First-principles data

At the GGA-PBEsol level, Ba<sub>2</sub>RhNbO<sub>6</sub> in Fm-3m, No. 225 shows a Hill-averaged shear modulus G<sub>H</sub> of 96.48 GPa, a Hill Young's modulus E<sub>H</sub> of 245.9 GPa, a C<sub>11</sub> of 343.7 GPa, a C<sub>12</sub> of 100.6 GPa and a C<sub>44</sub> of 82.62 GPa.
According to PET-OMat-S (machine-learned potential), MnAlSi in Pnma has a Hill-averaged shear modulus G<sub>H</sub> of 131.9 GPa, a Hill Young's modulus E<sub>H</sub> of 319.2 GPa, a Poisson's ratio (Voigt–Reuss–Hill average) of 0.210, an isotropic aggregate V<sub>P</sub> of 8.464 km/s, a transverse wave speed c<sub>T</sub> in a polycrystalline solid of 5.129 km/s and a θ<sub>D</sub> from the mean sound velocity of 734.2 K.
According to GGA-PBEsol, Sr2Pd in Fm-3m has a Hill-averaged shear modulus G<sub>H</sub> of 11.32 GPa, a Hill Young's modulus E<sub>H</sub> of 30.19 GPa, a C<sub>11</sub> of 72.94 GPa, a C<sub>12</sub> of 8.96 GPa, a C<sub>44</sub> of 4.64 GPa and a Poisson's ratio (Voigt–Reuss–Hill average) of 0.334.
According to Stillinger-Weber (force field), Zn3Se2Te in P3m1 has a Hill-averaged shear modulus G<sub>H</sub> of 32.37 GPa, a Hill Young's modulus E<sub>H</sub> of 85.22 GPa, a C<sub>11</sub> of 141.8 GPa, a C<sub>12</sub> of 64.42 GPa, a C<sub>13</sub> of 46.69 GPa and a C<sub>33</sub> of 107.7 GPa.
According to r²SCAN, Fe<sub>8</sub>B<sub>3</sub>C in P422, No. 89 (remark: doubtful) has a Hill-averaged shear modulus G<sub>H</sub> of 131.6 GPa, a Hill Young's modulus E<sub>H</sub> of 334.6 GPa, a C<sub>11</sub> of 442.9 GPa, a C<sub>12</sub> of 148.7 GPa, a C<sub>13</sub> of 163.0 GPa and a C<sub>33</sub> of 363.9 GPa.
At the GGA-PBEsol level, TiRuO3 in R-3 shows a Hill-averaged shear modulus G<sub>H</sub> of 76.57 GPa, a Hill Young's modulus E<sub>H</sub> of 208.2 GPa, a C<sub>11</sub> of 366.5 GPa, a C<sub>12</sub> of 221.2 GPa and a C<sub>13</sub> of 206.6 GPa.
According to PET-OMat-S (machine-learned potential), Hf<sub>2</sub>RuZn in P4/mmm, No. 123 has a Hill-averaged shear modulus G<sub>H</sub> of 57.56 GPa, a Hill Young's modulus E<sub>H</sub> of 152.1 GPa, a C<sub>11</sub> of 222.0 GPa, a C<sub>12</sub> of 102.9 GPa, a C<sub>13</sub> of 113.0 GPa and a C<sub>33</sub> of 179.2 GPa.
At the SevenNet-0 (machine-learned potential) level, MgHfF<sub>6</sub> in C2/m, No. 12 (remark: doubtful) shows a Hill-averaged shear modulus G<sub>H</sub> of 39.20 GPa, a Hill Young's modulus E<sub>H</sub> of 101.3 GPa, a Poisson's ratio (Voigt–Reuss–Hill average) of 0.292, an isotropic aggregate V<sub>P</sub> of 5.713 km/s, a transverse wave speed c<sub>T</sub> in a polycrystalline solid of 3.095 km/s and a θ<sub>D</sub> from the mean sound velocity of 407.5 K.
At the r²SCAN level, tantalum tetratelluride in P4/mcc, No. 124 shows a Hill-averaged shear modulus G<sub>H</sub> of 23.97 GPa, a Hill Young's modulus E<sub>H</sub> of 59.49 GPa, a C<sub>11</sub> of 85.29 GPa, a C<sub>12</sub> of 17.70 GPa, a C<sub>13</sub> of 9.40 GPa and a C<sub>33</sub> of 101.4 GPa.
At the GGA-PBEsol level, CaMoAsO<sub>6</sub> in P312, No. 149 (remark: doubtful) shows a Hill-averaged shear modulus G<sub>H</sub> of 47.89 GPa, a Hill Young's modulus E<sub>H</sub> of 125.1 GPa, a C<sub>11</sub> of 247.2 GPa, a C<sub>12</sub> of 129.6 GPa, a C<sub>13</sub> of 52.68 GPa and a C<sub>33</sub> of 114.4 GPa.
According to MACE-MPA-0 (machine-learned potential), BiGeTe<sub>2</sub> in R-3m, No. 166 has a Hill-averaged shear modulus G<sub>H</sub> of 18.88 GPa, a Hill Young's modulus E<sub>H</sub> of 49.54 GPa, a C<sub>11</sub> of 67.24 GPa, a C<sub>12</sub> of 20.03 GPa, a C<sub>13</sub> of 40.49 GPa and a C<sub>33</sub> of 63.17 GPa.
At the PET-MAD-S 1.6 (machine-learned potential) level, HfCu2Zn in P4/mmm shows a Hill-averaged shear modulus G<sub>H</sub> of 43.13 GPa, a Hill Young's modulus E<sub>H</sub> of 115.6 GPa, a C<sub>11</sub> of 173.2 GPa, a C<sub>12</sub> of 72.77 GPa, a C<sub>13</sub> of 113.7 GPa and a C<sub>33</sub> of 142.3 GPa.
At the MACE-MPA-0 (machine-learned potential) level, IrRhPt<sub>10</sub> in I4/mmm, No. 139 shows a Hill-averaged shear modulus G<sub>H</sub> of 66.15 GPa, a Hill Young's modulus E<sub>H</sub> of 182.9 GPa, a max. Γ phonon freq. (computed cell) of 188.0 cm-1, a ΔH<sub>mix</sub> relative to RhPt<sub>5</sub> (P4/mmm) and IrPt<sub>5</sub> (P4/mmm) of -1.946 meV per atom, a Poisson's ratio (Voigt–Reuss–Hill average) of 0.382 and an isotropic aggregate V<sub>P</sub> of 4.154 km/s.
At the GGA-PBEsol level, Cs4SiCN4 in C2/m shows a Hill-averaged shear modulus G<sub>H</sub> of 7.32 GPa, a Hill Young's modulus E<sub>H</sub> of 19.82 GPa, a Poisson's ratio (Voigt–Reuss–Hill average) of 0.354, an isotropic aggregate V<sub>P</sub> of 2.817 km/s and a transverse wave speed c<sub>T</sub> in a polycrystalline solid of 1.339 km/s.
According to PET-OMAD-S (machine-learned potential), Mg<sub>3</sub>PtAl<sub>3</sub>Ge<sub>2</sub> in P-62m, No. 189 has a Hill-averaged shear modulus G<sub>H</sub> of 42.72 GPa, a Hill Young's modulus E<sub>H</sub> of 109.2 GPa, a C<sub>11</sub> of 136.5 GPa, a C<sub>12</sub> of 52.78 GPa, a C<sub>13</sub> of 56.73 GPa and a C<sub>33</sub> of 130.9 GPa.
According to PET-OMat-S (machine-learned potential), Sr<sub>2</sub>Ir<sub>3</sub>Cu in R-3m, No. 166 has a Hill-averaged shear modulus G<sub>H</sub> of 53.56 GPa, a Hill Young's modulus E<sub>H</sub> of 139.7 GPa, a C<sub>11</sub> of 217.2 GPa, a C<sub>12</sub> of 106.9 GPa, a C<sub>13</sub> of 61.23 GPa and a C<sub>33</sub> of 187.1 GPa.